DFT results

| Formula | Space group | Functional | Remark | Result | measured |
|---|---|---|---|---|---|
| BaPb2N2 | P-3m1 | HISS+SOC | - | volume 22 Å³/atom | - |
| Cd5S2SeTe2 | C2/m | r2SCAN | - | density 6.629 g/cm³; mean distance to the nearest neighbour 2.748 Å; lattice constant a 13.57 Å; lattice constant b 4.065 Å; lattice constant c 10.06 Å; β of the conventional cell 119.8 ° | - |
| Mn3Ni | Pm-3m | PET-OMat-S (machine-learned potential) | - | bulk modulus 160 GPa | - |
| tetragonal CdKAs | P4/nmm, no. 129 | PBEsol | - | volume 27 Å³/atom | - |
| trigonal ZrY$_{2}$N$_{3}$ | P-3m1, no. 164 | PBEsol | - | lowest optical phonon at the zone centre (negative if imaginary) 134.2 cm⁻¹ | - |
| monoclinic ordered InP$_{0.2}$As$_{0.4}$Sb$_{0.4}$ | C2/m, no. 12 | PET-OMat-S (machine-learned potential) | - | lowest optical phonon at the zone centre (negative if imaginary) 32.52 cm⁻¹ | - |
| n = 2 Ruddlesden–Popper Hf$_{2}$Ba$_{3}$S$_{7}$ | - | HSE12 | - | calculated smallest direct gap 2.146 eV | - |
| monoclinic WO3 | P21/c | r2SCAN | doubtful: it includes the strain energy of another functional's geometry | formation energy -2.3 eV/atom | formation enthalpy -201.45 kcal/mol, or -2.1839 eV/atom (298 K, yellow form) |